DFT results

Formula; Symmetry; System; measured; Theory; Remark; Result
ZrWRe2N6; #40; -; -; HSE06; -; calculated min. direct gap 0.42 eV
LiHfS2; P63/mmc; -; -; r2SCAN, from the Fermi surface; -; mean intraband plasma frequency at the r2SCAN level 2.93 eV
Sc10TaNb9O40; #5; -; -; DD-RSH-CAM with spin-orbit coupling; -; calculated band gap E_g 5.14 eV
Pd2PtHgIn2; #26; -; -; r2SCAN; -; E_form -0.42 eV per atom
vanadium(V) oxide (V2O5); #14; -; V2O5 (Pmmn): electronic permittivity = 4; r2SCAN+U; -; "high-frequency relative permittivity 5.17; lowest optical phonon frequency 61 cm⁻¹; maximum zone-center phonon frequency with LO-TO splitting 1081 cm⁻¹; largest principal refractive index 2.49; max. principal BEC of V 9.11 e"
LaCuO3; Ibca; -; -; r2SCAN+U; -; "ρ_calc 5.91 g/cm^3; ΔE vs. competing phases 44 meV atom⁻¹"
Rb2CdZn2Se4; Ibam; -; -; r2SCAN; -; cell volume per atom 28.7 Å3/atom
BeB2S4; #82; -; -; HSEsol; -; E_form -0.70 eV per atom
TlGeTe2 (101); #140; -; -; r2SCAN+rVV10; perhaps lowered by a distortion; surface energy γ 0.34 J m⁻²
Sr3LaFe2Mo2O12; #81; -; -; r2SCAN; -; net spin moment 0.35 μB per atom
Rh2Sn3S3; R-3; -; -; r2SCAN+rVV10; -; net spin moment 0.00 μB per atom
GeOsSe; #31; -; -; DD-RSH-CAM with spin-orbit coupling; -; calculated band gap E_g 0.88 eV
HfTiRu2; #225; spin-orbit: if heavy; -; the bands' velocities (r2SCAN, with PBEsol's spin-orbit correction); -; r2SCAN plasma energy including any spin-orbit correction 3.08 eV
Be4AlPSe4; Cmc21; (310) surface; -; r2SCAN; -; surface energy γ 0.53 J m⁻²
Li2SnSe2Cl2; #166; -; -; r2SCAN; -; calculated min. direct gap 1.42 eV
NaB5N5(PF6); P1; -; -; r2SCAN+rVV10; -; E_form -2.08 eV per atom
Tl2GaGe2Si2BO12; #82; -; -; HSE06; -; calculated min. direct gap 5.41 eV
LiAgTiO3; #15; -; -; HSE06; -; calculated band gap E_g 2.12 eV
Mg2ZnO3; #164; -; -; HSE06; -; E_form -2.34 eV per atom
MgBeSi2As4; I-4; -; -; r2SCAN; -; net spin moment 0.00 μB per atom
GaGeCN (11-20); #156; -; -; r2SCAN; -; ionisation energy 5.52 eV
Ti4TaS5; #187; -; -; PBEsol; -; "ρ_calc 6.14 g/cm^3; DOS(E_F) 0.48 per eV per atom"
CaAlAsO4; Ccc2; -; -; HSE06; -; "calculated min. direct gap 4.61 eV; calculated SOC-corrected band gap 4.61 eV"
AgSi2As3; Cmc21; -; -; HSEsol; -; calculated band gap E_g 1.31 eV